DFT results

- SiHCl3(ads) → SiHCl2(ads) + Cl(ads) on Si-terminated C54-TiSi2(111), Cl-precovered at 10.3 nm⁻², A = 1.36 nm²: rev-vdW-DF2 (remark: the layer has a lower arrangement that the search missed; the surface itself rearranges; counts from the reactant's rearranged layer; the top may be too high, as its layer is in a higher form than the reactant's; may include a further rebuilding of the surface) Si-Cl distance in the transition state (breaking bond) 2.40 Å, magnitude of the transition state's imaginary frequency (rigid slab) 126 cm-1, net Bader charge on the adsorbate in the transition state -0.28 e, zero-point correction to the forward barrier -0.02 eV
- elementary reaction cyclo[CH(SiCl3)CHCHCHCH]_ads → cyclo[CH(SiCl2)CHCHCHCH]_ads + Cl_ads over Si-terminated ZrSi2(021) (axis setting c < a < b): rev-vdW-DF2 (remark: DFT didn't follow the whole path) Si-Cl distance in the transition state (breaking bond) 2.28 Å, magnitude of the transition state's imaginary frequency (rigid slab) 81 cm-1, net Bader charge on the adsorbate in the transition state -1.53 e, zero-point correction to the forward barrier -0.03 eV
- Si₂Cl₆(ads) → SiCl₂SiCl₃(ads) + Cl(ads) on TaSi₂(101̄2) (Si termination, Br precoverage 6.5 nm⁻²), A = 1.53 nm²: rev-vdW-DF2 (remark: the barrier may be too high, as the path starts above the reactants' lowest state; the layer rearranges into a higher form than its reference, and a lower one may exist; DFT didn't follow the whole path) Si-Cl distance in the transition state (breaking bond) 2.16 Å, magnitude of the transition state's imaginary frequency (rigid slab) 82 cm-1, net Bader charge on the adsorbate in the transition state -0.32 e, zero-point correction to the forward barrier -0.02 eV
- step in which adsorbed cyclo[C(CH2CH3)(SiCl2)CHCHCHCH] gives up Cl to the mixed Ni/Si-terminated NiSi(010) surface (axes b < a < c), leaving cyclo[C(CH2CH3)(SiCl)CHCHCHCH]*: rev-vdW-DF2 (remark: the saddle has no imaginary mode on a rigid slab) Si-Cl distance in the transition state (breaking bond) 2.69 Å, net Bader charge on the adsorbate in the transition state -1.57 e, zero-point correction to the forward barrier -0.02 eV
- the reaction SiH3Cl* → SiH3* + Cl* on Si-terminated MnP-type RhSi(011) (axes b < a < c) precovered with 4.4 PF3 per nm², 1.58 nm² cell: rev-vdW-DF2 Si-Cl distance in the transition state (breaking bond) 2.46 Å, magnitude of the transition state's imaginary frequency (rigid slab) 168 cm-1, net Bader charge on the adsorbate in the transition state -0.17 e, zero-point correction to the forward barrier -0.01 eV
- elementary step SiH2Cl2* → SiH2Cl* + Cl* on the Co/Si-terminated CoSi(100) surface precovered by 1.3 iPr-amd nm⁻², 1.56 nm² cell, iPr-amd: N,N'-diisopropylacetamidinate: rev-vdW-DF2 (remark: the barrier may be too high, as the path starts above the reactants' lowest state) Si-Cl distance in the transition state (breaking bond) 2.58 Å, magnitude of the transition state's imaginary frequency (rigid slab) 67 cm-1, net Bader charge on the adsorbate in the transition state -0.52 e, zero-point correction to the forward barrier -0.02 eV